DFT results

At the r2SCAN meta-GGA level, bismuth incorporated on the aluminum sublattice (next to 6 Al and 8 Ru) in Ru2Al3 [I4/mmm] (1 in 15) shows a density of states within about 0.4 eV of the Fermi level of 0.219 states/eV per atom.

According to DD-r2SCANH, a neutral Al-on-Ga antisite (site 1 of 2) in InGaAl2N4 [P3m1] (48-atom cell) has a calculated widest gap near the Fermi level of 2.784 eV and a calculated gap between filled and empty levels of 2.784 eV.

At the TM level, a Mn_Cu center in Pt2CuAl [P4/mmm, no. 123] (dopant: Mn, 25%) shows a density of states within about 0.4 eV of the Fermi level of 0.257 states/eV per atom, a spin polarisation near the Fermi level of -18.81 %, a net spin moment of the cell of 4.184 μB and a largest spin moment on one atom of 3.634 μB.

At the DFT (PBEsol) level, a neutral O interstitial in BaZnGa2Al [I-4m2] (25-atom cell, from the pure elements) shows a formation energy of -3.0 eV.

According to r2SCAN meta-GGA, tungsten(IV) oxide (WO2) [P21/c, no. 14] has a density of states within about 0.4 eV of the Fermi level of 0.150 states/eV per atom.

According to HSE06 hybrid DFT, TlHF2 (100) [I4/mcm, no. 140] (8.8-Å-thick slab) has a surface energy of 0.1 J/m².

According to evGW@r2SCAN, spinel magnesium indium selenide has a calculated widest gap near the Fermi level of 1.681 eV and a calculated gap between filled and empty levels of 1.681 eV.

According to r2SCAN meta-GGA, a neutral O_i center in KTaN2 [I-42d, no. 122] (32-atom supercell) has a largest shift of a host atom of 0.907 Å.

At the DFT-LDA level, a Cl_Se center (site 1 of 2) in Cu2HgSnSSe3 [Cm, no. 8] (substitution level 1/12) shows a calculated gap between filled and empty levels of 0.000 eV.

At the r2SCAN meta-GGA level, K2Sn3Te5 (100) [C2/m, no. 12] (6.8-Å-thick slab) shows a surface energy of 0.2 J/m².

At the r2SCAN meta-GGA level, Ba2Sr2P2O [I4/mmm] shows a hole mass (harmonic mean over directions) of 0.357 m_e.

At the DFT (PBEsol) level, Y2Fe3Al [P63/mmc, no. 194] shows an elastic constant C13 of 70.20 GPa, an elastic constant C33 of 187.7 GPa, an elastic constant C44 of 33.90 GPa, a largest spin moment on one atom of 1.602 μB, a Poisson's ratio (Hill average) of 0.319 and a longitudinal speed of sound in a polycrystal of 5.130 km/s.

According to DFT (PBEsol), Sb substituting for Ge in Mg3ZnGe2O8 [R-3m] (1 in 4) (remark: doubtful) has a substitution energy of 2.4 eV.

At the HSE06 hybrid DFT level, VMo [P4/nmm, no. 129] shows a calculated band gap of 0.0 eV.

According to HSE06 hybrid DFT, YbMgGe (100) [Pnma, no. 62] (3.6-Å-thick slab) (remark: doubtful: this k-mesh is coarse for a metal) has an ionization energy of 2.8 eV.

At the DFT (PBEsol) level, Sn substituting for Zn in Ti4AuZnC2 [P-6m2] (1 in 4) shows a density of states within about 0.4 eV of the Fermi level of 0.651 states/eV per atom.

According to r2SCAN meta-GGA, ordered Cd0.75Zn0.25S0.75Te0.25 (11-20) [R3m, no. 160] (4.1-Å-thick slab) has an ionization energy of 5.5 eV.

According to r2SCAN meta-GGA, Y3Ni (110) [Pnma, no. 62] (8.3-Å-thick slab) has a work function of 3.2 eV.

According to MS-B86bl, an Ag_Zn center in Pt2ZnGa2 [P-3m1, no. 164] (substitution level 1/6) has a density of states within about 0.4 eV of the Fermi level of 0.317 states/eV per atom.

At the DFT (PBEsol) level, a Ge_Al center in ordered In0.5Al0.5As0.5Sb0.5 [R3m, no. 160] (substitution level 1/7) shows a substitution energy of 1.2 eV.

At the r2SCAN+rVV10 level, a Rh_Ni center in BaCo3NiO8 [R-3m, no. 166] (substitution level 1/4) (remark: doubtful) shows a calculated gap between filled and empty levels of 0.114 eV.

At the DFT (PBEsol) level, YScIr [Pnma, no. 62] shows a density of states within about 0.4 eV of the Fermi level of 0.963 states/eV per atom, a shear modulus (Hill average) of 17.48 GPa, a Young's modulus (Hill average) of 49.49 GPa, a Poisson's ratio (Hill average) of 0.416, a longitudinal speed of sound in a polycrystal of 3.779 km/s and a transverse speed of sound in a polycrystal of 1.434 km/s.

At the vdW-DF level, RhCo2Al4 (10-11) [R-3m, no. 166] (10.4-Å-thick slab) (remark: doubtful: it includes the strain energy of another functional's geometry) shows a surface energy of 1.9 J/m².

At the r2SCAN+rVV10 level, a neutral V_Sn center (site 3 of 4) in ordered Sn0.5Ge0.5S0.5Se0.5 [Pm, no. 6] (32 atoms per supercell, pure elements as reference) (remark: doubtful: it includes the strain energy of another functional's geometry) shows a formation energy of 2.0 eV.

At the HSE12+SOC level, HfZrMoZn (110) [P4mm, no. 99] (7.1-Å-thick slab) shows a work function of 4.3 eV.

According to vdW-DF3-opt1, ordered Rb0.5Na0.5MgP [P4mm, no. 99] (remark: doubtful: it includes the strain energy of another functional's geometry) has a formation energy of -0.7 eV per atom.

According to r2SCAN+D3(BJ), a two-dimensional crystal of PuBr3-type neodymium tribromide (number of layers: 2) has an ionization energy of 7.1 eV.

At the HSE06 hybrid DFT level, TiNb3C2As2 (11-20) [P3m1, no. 156] (4.9-Å-thick slab) shows a work function of 4.1 eV.

At the r2SCAN+D3(BJ)-ATM level, a Mo_Bi center in rhombohedral Ba2BiTaO6 (substitution level 1/4) shows a net spin moment of the cell of 3 μB and a largest spin moment on one atom of 1.945 μB.

At the HSE06 hybrid DFT level, the (010) surface of Fe5As [Cmmm] (11.8 Å film) (remark: doubtful: it includes the strain energy of another functional's geometry) shows a surface energy of 2.5 J/m².

According to r2SCAN meta-GGA, an Al_Pt center (site 1 of 5) in NbMnPt14 [P4/mmm, no. 123] (substitution level 1/28) (remark: doubtful: it includes the strain energy of another functional's geometry) has a substitution energy of -2.9 eV.

According to r2SCAN meta-GGA, a Sc_Y center in Y2Zn2In [P4/mbm, no. 127] (substitution level 1/12) has a density of states within about 0.4 eV of the Fermi level of 0.659 states/eV per atom.